First-principles data

Within r2SCAN+rVV10, CuIn3As2Se2 in P-4m2 is found to have an absolute value of eQV_zz/h at the arsenic nucleus of 10.9 MHz, a frequency of the uppermost As NQR line of 5.47 MHz, a main component V<sub>zz</sub> of the EFG tensor at Se of -14.2 ×10²¹ V/m² and an EFG asymmetry parameter η at the Se site of 0.84.